Computed values

With r2SCAN, we obtain for ordered Na0.5Li0.5Se (P-6m2, No. 187) a formation energy of -0.98 eV/atom.
Calculations on LaLuO8Ta2 (P2, No. 3) with r2SCAN (remark: doubtful: it includes the strain energy of another functional's geometry) yield a formation energy of -3.49 eV/atom.
With MACE-MPA-0 (machine-learned potential), we obtain for LaSSeTl (R3m, No. 160) a formation energy of -1.50 eV/atom.
With revPBE, we obtain for Ba2O6SnTi (Amm2, No. 38) a formation energy of -2.58 eV/atom.
With PBE, we obtain for Dy2FeGa2 (C2/m, No. 12) a formation energy of -0.44 eV/atom.
With SevenNet-0 (machine-learned potential), we obtain for ordered NbSe1.5Te0.5 (P-3m1, No. 164) (P-3m1 ordering, 5% unlike pairs) (remark: doubtful: it includes the strain energy of another functional's geometry) a formation energy of -0.73 eV/atom.
Calculations on BaHfNbO6Sr (Pmmm, No. 47) with vdW-DF2 yield a formation energy of -3.50 eV/atom.
With PET-OMat-S (machine-learned potential), we obtain for ordered Ta0.5Nb0.5P (C2, No. 5) (chemically ordered, C2) a formation energy of -0.96 eV/atom.
Calculations on ClFLi2 (P4/mmm, No. 123) with LDA yield a formation energy of -2.39 eV/atom.
With LDA, we obtain for CoNi2Si6 (Immm, No. 71) (remark: doubtful: it includes the strain energy of another functional's geometry) a formation energy of -0.55 eV/atom.
With PET-OMat-S (machine-learned potential), we obtain for Al2CdSe4 (Fd-3m, No. 227) a formation energy of -0.76 eV/atom.
With PBE, we obtain for AsGa3Sb2 (Imm2, No. 44) a formation energy of -0.22 eV/atom.
Calculations on PPb (P4/mmm, No. 123) with MACE-MPA-0 (machine-learned potential) yield a formation energy of 0.64 eV/atom.
With PBEsol, we obtain for FeMnPd6 (P4/mmm, No. 123) a formation energy of -0.14 eV/atom.
Calculations on Sn3SSe2 (Immm) with PBE yield a formation energy of -0.42 eV/atom.
With TPSS, we obtain for BrMn2P (P3m1, No. 156) (remark: doubtful: it includes the strain energy of another functional's geometry) a formation energy of -0.13 eV/atom.
With MACE-MPA-0 (machine-learned potential), we obtain for Hf2LaNaO6 (Fm-3m, No. 225) a formation energy of -3.34 eV/atom.
Calculations on Al6Er3Ni (Cmcm, No. 63) with PBE yield a formation energy of -0.42 eV/atom.
With PBE, we obtain for O6Pb2SnTi (P4/mmm, No. 123) (remark: doubtful: it includes the strain energy of another functional's geometry) a formation energy of -1.81 eV/atom.
With rev-vdW-DF2, we obtain for ordered W0.5Mo0.5S2 (P-6m2, No. 187) a formation energy of -1.08 eV/atom.
With PET-OMat-S (machine-learned potential), we obtain for Bi2InN3 (P-3m1) a formation energy of 0.60 eV/atom.
Calculations on Sb4Sc3Y (R-3m, No. 166) with optB88-vdW (remark: doubtful: it includes the strain energy of another functional's geometry) yield a formation energy of -1.05 eV/atom.
With LDA, we obtain for CsI3Mg (P6_3/mmc, No. 194) (remark: doubtful: it includes the strain energy of another functional's geometry) a formation energy of -1.59 eV/atom.
Calculations on Fe3Co2Ni (P4/mmm) with r2SCAN (remark: doubtful: it includes the strain energy of another functional's geometry) yield a formation energy of -0.09 eV/atom.